First-principles data

## L11 PtCu, (11$\bar{2}$0) surface plane, 9.5 Å film
PBE results
remark: doubtful: it includes the strain energy of another functional's geometry
surface energy: 1.82 J/m2